Ga3O3N (R-3m) / HSE06 / theoretical bandgap energy 3.39 eV
Zn2CdS3 (Cmc2_1, No. 36) / HSE06 / E_form -0.90 eV/atom